First-principles data

| formula | case | theory | remark | Ga 1s binding energy shift in the initial-state approximation, relative to the Ga mean in the pristine film [eV] | change in the atom's initial-state Ga 1s binding energy on introducing the defect [eV] |
|---|---|---|---|---|---|
| low-density a-InGaZnO4 model with ρ = 5.24 g·cm⁻³ | Ga atom (bonded to 4 O; 3.88 Å from the defect) at an O vacancy (charge 0; the missing O was bonded to 2 Ga and 1 Zn; nearest metals Ga at 1.7 Å, Ga at 1.8 Å, Zn at 1.9 Å, Zn at 2.9 Å and Zn at 3.6 Å) | DFT (r2SCAN) | not checked against measurements; a learned potential made the glass; with the core hole its sign may differ | 0.62 | 0.69 |